DFT-r2SCAN run on Ca2Te3O8 in C2/c finished: C44 = 17.3 GPa, C55 = 21.2 GPa, C66 = 15.2 GPa, C15 = 4.2 GPa, C25 = 11.5 GPa, C35 = -12.0 GPa